- a-HfO2 with an OH site density of 6.7 sites/nm², reaction O-H* + Hf(NMe2)4 → O-Hf(NMe2)3* + HNMe2 (Hf(NMe2)4 = tetrakis(dimethylamido)hafnium) at a full inhibitor layer of pinacolborane (bound by HBpin + H* → BC6H12O2* + H2; 3.3 per nm²), less one molecule per cell,, surface cell area 1.19 nm²: rev-vdW-DF2//r²SCAN+rVV10 (remark: not checked against measurements; a surface atom is drawn up, over an unknown barrier; one patch of a glass that a learned potential made) ΔE, separated reactants → adsorbed products 1.49 eV